{"formula": "Pt5Ti", "sg": "Cmmm", "xc": "DFT-r2SCAN", "length of lattice vector a [Å]": 3.878, "lattice constant b [Å]": 11.81, "c [Å]": 3.968, "mass per unit volume [g cm⁻³]": 18.70, "mean nearest-neighbour distance [Å]": 2.718}
{"formula": "Ag3Pd", "sg": "Pm-3m", "xc": "DFT-PBEsol", "atomic volume [A^3/atom]": 16}
{"formula": "CaRhSi3", "sg": "I4mm", "xc": "DFT-PBEsol", "atomic volume [A^3/atom]": 17}
{"formula": "MoRu3Al2", "sg": "P4/mmm", "xc": "HSE12s", "DOS within ~0.4 eV of E_F [states/eV per atom]": 0.359}
{"formula": "BMgPdRh2", "sg": "P4/mmm", "xc": "SCAN", "ΔE_f [eV/atom]": -0.5}
{"formula": "Cd3MgS2Se2", "sg": "R3m", "case": "(0001) in-plane biaxial strain of +2%", "xc": "DFT-HSE06", "theoretical smallest direct gap [eV]": 1.261, "strain-induced change in total energy [meV per atom]": 6.703, "average in-plane normal stress (+ tensile, − compressive) [GPa]": 2.501}
{"formula": "ScAlN2", "sg": "P3m1", "case": "-1% biaxial strain in the (11-20) plane", "xc": "DFT-HSE06", "theoretical electronic band gap [eV]": 4.5}
{"formula": "VPt3", "sg": "Pm-3m", "case": "-1.5% uniaxial strain along [001]", "xc": "DFT-HSE06", "remark": "without LO-TO splitting", "highest phonon wavenumber at q = 0 (without LO–TO splitting) [cm-1]": 209}
{"formula": "CdGdGe2Ni", "sg": "F222", "xc": "DFT-r2SCAN", "net magnetization [Bohr magnetons per atom]": 1.4}
{"formula": "BCaN3Sr2", "sg": "P4/mmm", "xc": "PET-OMAD-S (machine-learned potential)", "atomic volume [A^3/atom]": 16}
{"formula": "Ta2Pd", "sg": "P4/nmm", "case": "+1.5% shear strain between [001] and [100]", "xc": "DFT-r2SCAN", "lowest Γ-point phonon frequency excluding acoustic modes (imaginary reported as negative) [cm-1]": 80.36}
{"formula": "Al2Ga2In3P7", "sg": "R3m", "xc": "DFT-HSE06", "theoretical smallest direct gap [eV]": 1.950}